We ran r²SCAN+D3(BJ)-ATM on neutral H in an interstitial position in Ta₄CN (#12) (36-atom cell, from the pure elements) (remark: doubtful: it includes the strain energy of another functional's geometry) and found that its defect formation enthalpy ΔH_f is 0.1 eV. When Ce2O2S (P-3m1) is calculated with DFT (PBEsol), the electronic density of states near the Fermi level (within about 0.2 eV) is 2.107 states/eV per atom, the spin polarization near E_F is 85.83 % and the maximum atom-resolved spin moment is 0.760 μB. We ran hybrid DFT (HSE06) on the NiCoGe (101̄0) surface (#189) (5.7 Å film) (remark: doubtful: it includes the strain energy of another functional's geometry) and found that its specific surface energy is 0.5 J m-2. We ran r²SCAN+SOC on TiZr₃Sb₂As₂ (#156) and found that its electronic density of states near the Fermi level (within about 0.4 eV) is 0.369 states/eV per atom. When the chalcopyrite BeGeAs₂ (110) surface (3.8 Å film) is calculated with hybrid DFT (HSE06), the calculated direct gap E_g,dir is 1.968 eV. We ran HISS on a C-for-B substitution in In₂Ru₂LaB (#123) (1 in 4) and found that its electronic density of states near the Fermi level (within about 0.4 eV) is 0.253 states/eV per atom. We ran mBEEF on the Al₃Sc₂La (110) surface (#123) (4.9 Å film) (remark: doubtful: it includes the strain energy of another functional's geometry) and found that its specific surface energy is 1.0 J m-2. When a neutral S vacancy (next to 1 S and 1 V) in SnVS₄ (#14) (24-atom cell) is calculated with HISS, the net spin magnetisation per cell is 5.97 μB and the maximum atom-resolved spin moment is 1.785 μB.